DFT results

| Formula | Symmetry | System | Method | Result |
|---|---|---|---|---|
| Ba2Ge | Pnma | (210) surface | r²SCAN | surface energy 0.54 J/m2 |
| LiCu$_2$TaS$_4$ | P$\bar{4}$2m | temperature: 300 | r²SCAN | lattice thermal conductivity along c at 300 K by the Boltzmann equation in r2SCAN 2.00 W/(m K) |
| Y$_2$Sn$_3$Te$_6$ | C2/m | - | r2SCAN+rVV10 | volume 33.5 Å³/atom |
| MgSi(BO$_3$)$_2$ | R$\bar{3}$ | - | r²SCAN | shear modulus 119 GPa; Young's modulus 293 GPa |
| Nb$_2$SiS | P$\bar{6}$m2 | - | GGA-PBEsol | shear modulus 99 GPa; Young's modulus 253 GPa |
| Sr$_3$YO$_4$ | I4/mmm | - | r²SCAN | least plasma energy over polarisations 3.14 eV; ratio of the second-greatest to the greatest of the three principal plasma energies 1; share of sunlight that a flat surface absorbs 47 %; transmittance of daylight through a film 10 nm thick 97 %; plasmonic quality −ε1/ε2 at 633 nm 1.55; reflectance at 633 nm 58 % |
| AlCrV$_2$O$_8$ | C2/m | - | r2SCAN+U | volume 11.2 Å³/atom |
| Cs$_2$PtTe$_2$ | Immm | - | HSE | theoretical least direct gap 2.34 eV |
| TmTh$_2$Pt$_2$AgSn$_3$ | P3m1 | temperature: 300, carriers: holes, doping: 19 | r²SCAN | ratio of the best axis's peak power factor with holes at 300 K by AMSET to the worst axis's at that doping 1.2; peak figure of merit with holes at 300 K for an assumed lattice 1.13 |
| ordered TlSe$_{0.5}$S$_{0.5}$ | Fmmm | temperature: 600, bands: hse06, carriers: holes, doping: 19 | phonons at Γ and the response to a field (r2SCAN+rVV10) | static permittivity, as AMSET was given it 34.2; polar phonon's effective energy 14 meV |
| GeV$_2$O$_6$ | C2/m | - | r2SCAN+U | formation energy -2.24 eV/atom |
| CaCdO$_2$ | P4/mmm | - | r²SCAN | formation energy -2.25 eV/atom |